{"formula": "Mn4Si7", "sg": "P-4c2", "case": "+1.6% uniaxial strain along [001]", "xc": "GGA-PBEsol", "remark": "doubtful: the result may have an error that comes from the set-up or the analysis", "electron effective mass [m₀]": 2.80}